{"compound": "reaction Ru(chd)(CO)3* → Ru(cyclo[CH2CHCHCHCHCH])(CO)3* + H* on Al-terminated RuAl(100) precovered with 22.3 Ru per nm²", "system": "1.61 nm² cell, chd: 1,3-cyclohexadiene", "method": "rev-vdW-DF2", "remark": "this method missed its lab check on clean surfaces' barriers; the program warned about an electronic state; the layer rearranges into a higher form than its reference, and a lower one may exist; the search may have missed a lower arrangement of the layer; it binds differently on the clean surface; further bonds break past the saddle", "change in apparent activation energy relative to the clean surface, both measured from the gas phase [eV]": -4.68}
{"compound": "TiBr4 adsorbed on the CH3-precovered Al-terminated Al3Ti(110) surface (7.1 CH3/nm²)", "system": "1.4 nm² cell", "method": "RPBE//rev-vdW-DF2", "remark": "the layer has a lower arrangement that the search missed; the search may have missed a lower arrangement of the layer; the layer is metastable; a rough estimate, and no saddle", "penetration barrier through the adlayer, relative to the gas-phase molecule [eV]": 3.58}
{"compound": "pre-reactive complex for the oxidative addition reaction IrCl(CO)2 + CH3OH → IrH(CH3O)Cl(CO)2 in the gas phase", "system": "singlet", "method": "PBE0-D3(BJ)//ωB97X-D3(BJ)", "remark": "not checked against measurements", "relative enthalpy ΔH at 298 K (isolated reactants taken as zero) [kJ mol⁻¹]": -115.1}
{"compound": "the reaction 2 RuAl(s) + Al(CH3CH(CH2)CH3)3(g) → Ru2Al3(s) + 21/4 C(s) + 27/4 CH4(g)", "method": "optB88-vdW//rev-vdW-DF2", "remark": "this method missed its lab check, putting depositions too far uphill", "reaction energy (electronic) [eV]": -3.37, "thermodynamic driving force as ΔG of reaction at 200 °C, each gas at 1 bar [eV]": -7.19, "thermodynamic driving force as ΔG of reaction at 300 °C, each gas at 1 bar [eV]": -7.90, "thermodynamic driving force as ΔG of reaction at 400 °C, each gas at 1 bar [eV]": -8.58}
{"compound": "chlorinated monoclinic HfO2(-111) surface at a Cl coverage of 9.2 nm⁻²", "system": "reaction Hf* + 4 Cl* + dmpe(g) → Hf vacancy + HfCl4(dmpe)(g) (dmpe = 1,2-bis(dimethylphosphino)ethane) at a top Hf atom (originally bonded to 4 O and 3 Cl), 1.31 nm² cell", "method": "RPBE//r2SCAN+rVV10", "remark": "not checked against measurements; includes the strain of a crowded layer; may include a rearrangement of the surface", "overall reaction energy per removed atom [eV]": -3.43}
{"compound": "an extra K atom in amorphous W4N", "system": "relaxed from the largest voids, mean over sites", "method": "DFT (r2SCAN)", "remark": "a learned potential made the glass", "net atomic charge of K from Bader analysis, saddle point of the easiest hop [e]": 0.54, "volume assigned to potassium by Bader partitioning at the transition state of the lowest-activation-energy hop [Å3]": 13.4, "magnetic moment on K at the transition state for the lowest-energy-barrier hop [μ_B]": 0, "dNN(K) at the saddle point of the lowest-barrier hop [Å]": 2.42}
{"compound": "wurtzite GaN", "space_group": "P63mc", "system": "K_{Ga} center, charge -1, spin 1/2, about Cs symmetry, nucleus: K with 5 N at 2.33 to 3.12 Å, part of the defect, 2.33 Å from the atom with the most spin", "method": "r2SCAN on HSE06 geometries", "³⁹K nuclear quadrupole coupling constant (NQCC), eQV_zz/h [MHz]": 4.50, "local spin population from Voronoi analysis [electrons]": 0.042}
{"compound": "CH3/Si-terminated NbSi2(10-12) with an Br precoverage of 6.5 nm⁻²", "system": "1.53 nm² cell", "method": "rev-vdW-DF2", "remark": "the surface itself rearranges", "shortest interfacial C–Si bond, adsorbate C to surface Si [Å]": 1.90, "longest C-H bond length in the adsorbate [Å]": 1.10}
{"compound": "adsorbate-free Rh(111)", "system": "band of the bend of CH bonded to two C and Rh (mixed with the C-C stretch of CH bonded to two C and Rh; the 4th highest in wavenumber of 6 such; one mode per cell) at the reacting site after the step RuCp2 → Ru(C5H5)* + C5H5*, 1.0 nm² cell", "method": "rev-vdW-DF2", "remark": "such values missed their lab check in r2SCAN+rVV10; the product may have lower forms", "harmonic frequency [cm⁻¹]": 936}
{"compound": "atomic Si adsorbed on Si-terminated tetragonal WSi2(112) precovered with 12.9 O per nm²", "system": "1.24 nm² cell", "method": "rev-vdW-DF2", "remark": "the surface itself rearranges; the layer rearranges into a higher form than its reference, and a lower one may exist; may include a further rebuilding of the surface", "net charge of the adsorbed species by Bader analysis [e]": 0.16, "ΔΦ (after minus before adsorption) [eV]": 0.02, "highest unscaled harmonic adsorbate frequency ω_max [cm⁻¹]": 344}
{"compound": "HfSiO4", "space_group": "I41/amd", "system": "interstitial Cu", "method": "DFT (r2SCAN)", "Q_Bader(Cu), q = +3 [e]": 1.25, "Q_Bader(Cu), q = +2 [e]": 1.13, "Q_Bader(Cu), q = +1 [e]": 0.68, "Q_Bader(Cu), q = -1 [e]": -0.08}
{"compound": "clean NiSi(010) slab (Miller indices referred to the Pnma cell with b shortest)", "system": "C atom (bonded to H, 2 C and Zr; one of 5 alike) of intact adsorbed ZrCp(NMe2)3, coverage 0.44 per nm²", "method": "PBEsol ΔSCF on r2SCAN+rVV10 geometries", "remark": "its lab check passed, but had no case like this; the thin slab distorts; the surface is metastable, as it has a lower form; partly dissociated, with a bond stretched by over 18%; a charge-transfer final state, so the main line may lie higher", "EB(C 1s) (EF = 0, calibrated to one experimental line) [eV]": 284.90}
{"compound": "cubic Y2O3", "space_group": "Ia-3", "system": "vacancy of Y, on the Y site with 6 O neighbours at a mean 2.28 Å, net spin 1 μB at charge 0 and 0 μB at charge -1", "method": "DD-r2SCAN", "remark": "one charge is never the lowest (negative U); the host also self-traps holes; such values missed their lab check", "emission FWHM at 0 K for hole capture in charge state -1 [eV]": 0.59}
{"compound": "gas-phase ion-pair formation e⁻ + Mo(C2Me2)(CO)5 → Mo(CO)5⁻ + MeC≡CMe⁺ + e⁻", "system": "C2Me2: 2-butyne", "method": "B2GP-PLYP-D3(BJ)//ωB97X-D3(BJ)", "remark": "not checked against measurements", "thermodynamic energy threshold E_thr at 0 K [eV]": 8.61}
{"compound": "the reaction Al(CH3)3Cl* → Al(CH3)3* + Cl* on Al-terminated NiAl(100)", "method": "optB88-vdW//rev-vdW-DF2", "remark": "the same calculation in rev-vdW-DF2 missed its lab check; a bond is so stretched that an adsorbate may be little more than its pieces", "transition-state energy relative to the adsorbed reactant [eV]": 0.00}
{"compound": "Ge(111), with one Cl on each top Ge atom, after adsorbing 2.4 O per nm²", "system": "1.25 nm² cell", "method": "r2SCAN+rVV10", "remark": "a rebuilt layer, which a real surface needn't reach; from a provisional projection", "initial-state average ICOHP of the back bonds to Ge left unbroken, for surface Ge that gains 1 added O neighbours [eV]": -5.27, "final-state average ICOHP of the unbroken back bonds to Ge of surface Ge atoms having 1 added O neighbors [eV]": -5.42}
{"compound": "indium vacancy near the interface between Al2O3 and As-terminated In0.5Ga0.5As(001)", "system": "8.4 Å into the In0.5Ga0.5As from interface 2, the lower As-terminated (001) face of In0.5Ga0.5As against Al2O3, at a site bonded to 4 As", "method": "hybrid DFT (HSE06)", "remark": "one site in one model; the defect moves or rebonds away from this site; not converged with the cell's size; this method missed its lab check", "Hubbard U of the defect level, U_eff, with q = +2 as the middle charge state [eV]": -0.51, "Hubbard U of the defect level, U_eff, with q = +1 as the middle charge state [eV]": 0.91}
{"compound": "protonolysis reaction ZnH(C2H5)(g) + H2(g) → ZnH2(g) + C2H6(g)", "method": "ωB97M-V//ωB97X-D3(BJ)", "transmission coefficient κ (Eckart tunneling, highest TS, 100 °C)": 11, "transmission coefficient κ (Eckart tunneling, highest TS, 200 °C)": 3.3, "transmission coefficient κ (Eckart tunneling, highest TS, 300 °C)": 2.1, "transmission coefficient κ (Eckart tunneling, highest TS, 400 °C)": 1.7}
{"compound": "gas-phase reaction (EtCp)Rh(CO)₂ + CH3CH2OH → Rh(CH3CH2O)(CO)2 + EtCpH", "system": "EtCpH: 1-ethylcyclopentadiene", "method": "PW6B95-D3(BJ)//ωB97X-D3(BJ)", "remark": "the same calculation in ωB97M-V missed its lab check on transition metals' reaction enthalpies", "ΔH of reaction at 298 K [kJ mol⁻¹]": 152.4}
{"compound": "polar o-phase (Pca21) HfO2 (100) film with 6 layers of metal ions and vacuum on both sides", "system": "polar axis c, 1×2 cell, bare, doped with 2 Gd for Hf and 1 O vacancy per 51 Å² cell, dopants in the outermost cation layer", "method": "r2SCAN+rVV10", "remark": "not checked against measurements; the doped film is only metastable", "layer-resolved mean bond-vector change on doping, cation layer 1 from the dopant side [Å]": 0.84, "layer-resolved mean bond-vector change on doping, cation layer 2 from the dopant side [Å]": 0.24, "layer-resolved mean bond-vector change on doping, cation layer 3 from the dopant side [Å]": 0.07, "layer-resolved mean bond-vector change on doping, cation layer 4 from the dopant side [Å]": 0.02, "layer-resolved mean bond-vector change on doping, cation layer 5 from the dopant side [Å]": 0.01, "layer-resolved mean bond-vector change on doping, cation layer 6 from the dopant side [Å]": 0.00}
{"compound": "α-Al2O3", "space_group": "R-3c", "system": "Fe_{i} center, in its lowest form at each charge", "method": "DD-r2SCAN", "remark": "the spin is unsure; not checked against measurements", "minimum principal component of the elastic dipole tensor, charge state +2, Fermi level at the valence band maximum (positive for expansion) [eV]": 7.5, "elastic dipole tensor, middle principal component, q = +2, EF at VBM, positive if the defect expands the lattice [eV]": 7.5, "P1 in the +2 charge state for EF = Ev (elastic dipole principal values ordered P1 ≥ P2 ≥ P3, positive for dilatation of the crystal) [eV]": 37.1}
{"compound": "a shorted capacitor of polar (Pca21) Hf0.5Zr0.5O2 (001) between HfN(110) electrodes", "system": "8 cation planes thick, ordered alloy, rock-salt HfN strained to fit the film, abrupt single-domain model, polarization counted from cubic fluorite", "method": "r2SCAN+rVV10", "remark": "not checked against measurements", "min. principal electrode strain for lattice matching to the film (tensile > 0) [%]": -5.1, "first principal strain ε1 of the electrode lattice-matched to the film (tension positive) [%]": -3.4}
{"compound": "HfN", "space_group": "Fm-3m", "system": "Sn diffusing by the vacancy mechanism, on Hf's site, paired with a vacancy of Hf", "method": "DFT (r2SCAN)", "remark": "this method missed its lab check", "activation energy of diffusion at a fixed vacancy concentration [eV]": 3.61}
{"compound": "polar o-phase (Pca21) HfO2 (010) film with 6 layers of metal ions and vacuum on both sides", "system": "polar axis c, 2×1 cell, bare, doped with 1 Al for Hf and 1 interstitial H per 53 Å² cell, dopants in the middle layers", "method": "LDA on r2SCAN+rVV10 geometries", "remark": "not checked against measurements", "Al solution energy with α-Al2O3 and H2O as reactants and monoclinic HfO2 as product [eV per Al]": 0.197}